When wz-AlN:Be,Ti with 8.33% Be and 8.33% Ti as percentages of all cation sites (stress-free, one quasi-random Al40Be4Ti4N48 cell, uniform polarization reversal through the layered hexagonal structure) is calculated with HSE06 on r2SCAN+rVV10 geometries (remark: not checked against measurements), the ferroelectric switching barrier is 158.3 meV per formula unit.

We ran harmonic transition-state theory on rev-vdW-DF2 on the reaction MoCp(CO)2* → MoCp(CO)* + CO* on Mo(111) (remark: this method missed its lab check on barriers; an adsorbate's ring lies on the surface, and has nearly left its metal; the saddle has no imaginary mode on a rigid slab) and found that its log10 of the site-normalized backward rate constant in s⁻¹ at unit coverages, 300 °C is 9.1.

We ran r²SCAN on Ca/Ge co-doped rocksalt AlN with 16.7% Ca and 16.7% Ge on the cation sites (stress-free, one quasi-random Al32Ca8Ge8N48 cell) (remark: the same calculation in HSE06 missed its lab check) and found that its calculated energy band gap (counting any defect levels) is 2.27 eV.

We ran DD-PBE0 on HSE06 geometries on the Ti_Zr-Hf_Zr complex in monoclinic zirconia (P21/c) (charge -2, spin 1, about C1 symmetry, nucleus: Zr with 7 O at 1.98 to 2.32 Å, 3.93 Å from the atom with the most spin) (remark: not checked against measurements) and found that its CQ(⁹¹Zr) is -33.2 MHz.

We ran r²SCAN on (01-12) cleavage through a layer of interstitial H in Al2O3 (alumina) (R-3c) (corundum-type structure, 2.05 H per nm² or 1 per 2 primitive cells of the plane, neutral cell, cut between atomic planes 1.35 Å apart, with O outermost on both sides) and found that its energy per unit area to pull the two half-crystals rigidly apart by 2.2 Å is 4.394 J/m^2 and its unrelaxed cleavage energy at full separation is 4.619 J/m^2.

When the reaction SiH3SiH2SiH2* → SiH2SiH2* + SiH3* on Ni/Si-terminated NiSi(010) (axes b < a < c) is calculated with harmonic transition-state theory on RPBE//rev-vdW-DF2 (remark: an adsorbate has partly split), the log10 of the forward rate constant in s⁻¹ at 200 °C is 7.9, the log10 of the forward rate constant in s⁻¹ at 300 °C is 8.7 and the log10 of the forward rate constant in s⁻¹ at 400 °C is 9.4.

When an In atom (bonded to 5 O; 3.71 Å from the defect) at an O vacancy (charge +2; the missing O was bonded to 1 In and 3 Zn; nearest metals Zn at 2.2 Å, Zn at 2.2 Å, In at 2.6 Å, Zn at 2.6 Å and Zn at 3.5 Å) in amorphous In-Zn oxide (In:Zn = 1:3) is calculated with r²SCAN (remark: such values missed their lab check, which had only other elements; a learned potential made the glass), the C_Q(¹¹⁵In) is 163 MHz and the asymmetry parameter η of the electric field gradient tensor is 0.55.

When cleavage fracture on a (111) plane decorated with Sn_Cu substitutional defects in Cu (copper) (Fm-3m) (2.01 Sn per nm² or 1 per 9 primitive cells of the plane, neutral cell, cut between atomic planes 2.06 Å apart) is calculated with r²SCAN, the decohesion stress at 0.25 Å opening without atomic relaxation is 17.1 GPa, the decohesion stress at 0.45 Å opening without atomic relaxation is 20.0 GPa, the decohesion stress at 0.65 Å opening without atomic relaxation is 19.0 GPa, the decohesion stress at 0.9 Å opening without atomic relaxation is 15.8 GPa, the decohesion stress at 1.4 Å opening without atomic relaxation is 9.27 GPa and the decohesion stress at 2.2 Å opening without atomic relaxation is 3.34 GPa.

We ran r2SCAN+rVV10 on the reaction Sn-O + H2 → Sn-H + H-O of one molecule with one Sn-O bond in amorphous SnO2 network (at one 2.03 Å bond picked as typical, with the attacked Sn bonded to 6 O, and the leaving O to 3 Sn at angles of 107° and 127° to the bond) (remark: a learned potential made the glass; other bonds change too; reducing the cations instead may be far more favourable; the attacked bond doesn't fully break) and found that its ΔE_ZPE for the reaction (starting from the free gas and the empty glass) is 0.23 eV.

When a 2-atom Ru cluster on α-cristobalite SiO2(101) at 4.9 Cl nm⁻² (lowest form found, unreacted with the surface) is calculated with HSE06+D3(BJ)//r2SCAN+rVV10 (remark: the same calculation in r2SCAN+rVV10 missed its lab check; rests on an intact structure that is metastable against reacting with the surface; the flat form may be barely stable, or a saddle; its magnetic state differs between methods), the per-atom atomisation energy of the adsorbed cluster into gas-phase atoms, leaving the clean slab is 1.40 eV.

When a surface Co atom (bonded to 9 Co, and to Ge of the adsorbate; level with the adsorbate-free surface's top heavy atom; one of 2 alike) beside reacted GeCl4 (split into Ge (on Co) and 4 × Cl (on Co)) on bare Co(0001) (coverage 1.19 per nm²) is calculated with PBEsol ΔSCF on r2SCAN+rVV10 geometries (remark: its lab check passed, but had no case like this; other products may be lower; about the mean of a spin-split line), the Co 2p3/2 core-level shift with respect to the substrate line is -0.13 eV.

When an O atom (of a hydroxyl; neighbours Zn at 2.02 Å (which has 4 O), Zn at 2.06 Å (5 O), Zn at 2.06 Å (4 O); H at 0.975 Å; 0.97 Å from the defect) at interstitial H (charge +1; as a hydroxyl; nearest metals Zn at 2.4 Å, Zn at 2.4 Å, Zn at 2.5 Å, Zn at 2.6 Å and Zn at 2.8 Å) in amorphous GaZnO_x (Ga/Zn = 1/5) (1 eV broadening, energy scale calibrated to ZnO's measured peak) is calculated with LAK with a full core hole on r2SCAN geometries (remark: such values missed their lab check; a learned potential made the glass; includes a lasting rearrangement of the glass), the rising-edge energy at 0.25 Mb in the O K-edge absorption spectrum is 533.78 eV, the centre of gravity of the oxygen K-edge X-ray absorption spectrum over 528–548 eV is 539.30 eV, the E_peak (O K-edge XAS, peak 1 of 3) is 536.1 eV, the energy of the 2nd of 3 maxima in the oxygen K-edge X-ray absorption spectrum is 538.5 eV and the energy of the 3rd of 3 absorption maxima at the oxygen K edge is 544.3 eV.

We ran r2SCAN on HSE06 geometries on the N_O-Mg_In complex in bixbyite indium oxide (charge +2, spin 1, on the In site with 6 O at a mean 2.19 Å, about C1 symmetry, nucleus: In with 5 O at 2.10 to 2.17 Å, 3.47 Å from the atom with the most spin) and found that its ¹¹⁵In nuclear quadrupole coupling constant is 231 MHz and its spin density integrated over the atom's Voronoi cell is 0.006 electrons.

We ran DD-r2SCAN + one-dimensional multiphonon theory with HSE06 coupling on the Vac_Ga-Mg_Ga complex in alpha-gallium nitride (net spin 0 μB at charge 0 and 1 μB at charge -1, in a metastable form at charge -1) (remark: a lower electronic state was found; such values missed their lab check badly, and real capture can be far faster) and found that its direct MPE electron capture cross section at room temperature (initial charge 0) is 1.5e-16 cm².

We ran r2SCAN+rVV10 on rescaled r2SCAN geometries on the bound C–vacancy pair, with the vacancy on the Ru site, in Al3Ru2 (I4/mmm) (C next to 4 Ru and 1 Al, one Al atom moved from its own site to a site of Ru, including the vacancy's formation, C taken from CH4 with release of H2, removed Ru referred to the pure element) (remark: not checked against measurements) and found that its dissolution energy neglecting zero-point vibrations is 5.07 eV and its energy of solution corrected for zero-point vibrations using r2SCAN frequencies is 4.50 eV.

When an O atom (bonded to 2 In and 1 Ga; 3.39 Å from the defect) at interstitial H (charge -1; as a hydroxyl; nearest metals In at 2.6 Å, In at 2.6 Å, In at 3.0 Å, In at 3.0 Å and Ga at 3.2 Å) in amorphous InGaO_x (In/Ga = 3/1) is calculated with LAK on r2SCAN geometries (remark: such values missed their lab check; a learned potential made the glass; it may ionize in a larger cell; metals trap two of the electrons, and in HSE06 such forms are almost never as stable as charge +1; includes a lasting rearrangement of the glass), the ¹⁷O C_Q is 5.31 MHz.

We ran r2SCAN with a full core hole on an O atom (neighbours Ga at 1.84 Å (which has 5 O), Ga at 1.87 Å (4 O), Zn at 2.33 Å (6 O)) in In-Ga-Zn oxide (amorphous, 1:2:1 metal atomic ratio) (defect-free, quenched sample 7, 1 eV broadening, energy scale calibrated to ZnO's measured peak) (remark: not checked against measurements; a learned potential made the glass) and found that its O K-edge absorption cross section at the 1st of 3 peaks is 1.12 Mb, its oxygen K-edge photoabsorption cross section at peak 2 of 3 is 0.98 Mb and its O K-edge XAS peak height (absolute cross section, 3rd of 3 peaks) is 0.35 Mb.

When SiH3SiH2 adsorbed on Si-terminated tetragonal WSi2(112) precovered with 4.8 CH3 per nm² (1.24 nm² cell) is calculated with rev-vdW-DF2 (remark: the layer rearranges into a higher form than its reference, and a lower one may exist), the shortest Si-W distance (adsorbate Si, surface W) is 2.53 angstrom, the shortest bond from adsorbate Si to surface Si is 2.56 angstrom, the shortest H-Si distance (adsorbate H, surface Si) is 1.68 angstrom, the longest intra-adsorbate Si-H bond length is 1.70 angstrom and the Si–Si bond length in the adsorbate is 2.36 angstrom.

We ran rev-vdW-DF2//r2SCAN+rVV10 on the reaction N-H* + BCl3 → N-BCl2* + HCl (first ligand exchange) on TiN(111), with a full layer of NH in the places of the next N (0.93 nm² cell) (remark: not checked against measurements; that state lies past the path's highest saddle) and found that its adsorption energy before reaction, E(adsorbed) − E(separated) is -0.94 eV.

We ran r2SCAN+rVV10 on the reaction Se-Se + HBr → Se-Br + H-Se of one molecule with one Se-Se bond in amorphous GeSe2 (at one 2.36 Å bond picked as typical, with the attacked Se bonded to 1 Ge and 1 Se, and the leaving Se to 1 Se and 1 Ge at an angle of 101° to the bond, in the product) (remark: a learned potential made the glass) and found that its distance d between the Se at the site of attack and the leaving Se is 3.50 angstrom, its r(Se_attacked–Br_molecule) is 2.36 angstrom, its separation of the migrating hydrogen from the molecule-derived bromine is 4.96 angstrom and its r(leaving Se···transferred H) is 1.49 angstrom.

We ran HSE06 on r2SCAN+rVV10 geometries on a bilayer of WSiGeN4 (N-Ge-N-W-N-Si-N from the bottom) on MoSi2N4 in AbBcBbA BcCaCcB stacking (sites lettered from the bottom, anions in capitals, strained to a common lattice) (remark: not checked against measurements) and found that its Γ-point valence band edge referenced to the upper vacuum level is -5.074 eV, its VBM weight on layer 1 from the bottom is 97 %, its VBM weight on layer 2 from the bottom is 3 %, its EC(K) − E_vac,top is -2.967 eV, its wavefunction weight on layer 1 from the bottom at the conduction band edge Ec is 0.00 % and its wavefunction weight on layer 2 from the bottom at the conduction band edge Ec is 100 %.

We ran rev-vdW-DF2//r2SCAN+rVV10 on the etch step *Al + *NH + HF(g) + H2O(g) → *Al-F + *NH-H + H2O(g) (HF splitting its H-F bond over Al and NH, with H2O as the proton's relay) on AlN(10-10) passivated with a single NH2 on every outermost Al and a single H on every outermost N (0.93 nm² cell) (remark: not checked against measurements; other bonds change too) and found that its E_rxn (non-interacting products minus non-interacting reactants) is -0.73 eV.

When the elementary step CH2NH2* → CHNH2* + H* on D0₂₃-type ZrAl3(110) with Al termination is calculated with harmonic transition-state theory on r2SCAN+rVV10//rev-vdW-DF2 (remark: the same calculation in rev-vdW-DF2 missed its lab check on barriers), the log10 of the forward rate constant in s⁻¹ at 200 °C is -1.6, the log10 of the forward rate constant in s⁻¹ at 300 °C is 0.9, the log10 of the forward rate constant in s⁻¹ at 400 °C is 2.7 and the log10 of the site-normalized backward rate constant in s⁻¹ at unit coverages, 300 °C is 7.9.

We ran HSE06 on r2SCAN geometries on an In atom (bonded to 6 O; 3.65 Å from the defect) at interstitial H (charge -1; as a hydroxyl; nearest metals Zn at 2.3 Å, Zn at 2.5 Å, In at 2.6 Å, In at 2.6 Å and In at 2.8 Å) in amorphous InZnO_x (In/Zn = 1/2) (remark: such values missed their lab check, which had only other elements; a learned potential made the glass; it may ionize in a larger cell; metals trap two of the electrons, and in HSE06 such forms are almost never as stable as charge +1; includes a lasting rearrangement of the glass) and found that its C_Q(¹¹⁵In) is 108 MHz.